Within r2SCAN+rVV10 with HSE06 band edges, the bcc Ta(111)/tetragonal BaMoO4(001) interface (remark: this method failed a lab check: a barrier's change between two metals on one substrate) is found to have an electron barrier of 0.741 eV and a hole barrier of 4.78 eV.
Within r2SCAN+rVV10 with HSE06 band edges, the fcc Ag(110)/orthorhombic Al2TiO5(010) interface (remark: this method failed a lab check: a barrier's change between two metals on one substrate) is found to have an electron barrier of 0.485 eV and a hole barrier of 4.24 eV.
Within r2SCAN+rVV10 with HSE06 band edges, the CrB-type NiB(010)/orthorhombic BaTiO3(100) interface (remark: this method failed a lab check: a barrier's change between two metals on one substrate) is found to have an electron barrier of 0.412 eV and a hole barrier of 3.10 eV.
Within r2SCAN with hybrid band edges, the amorphous Zr0.8La0.2O1.16N0.5/4H-SiC interface (remark: a learned potential made the glass; this method failed a lab check: barrier for electrons) is found to have an electron barrier of -0.371 eV.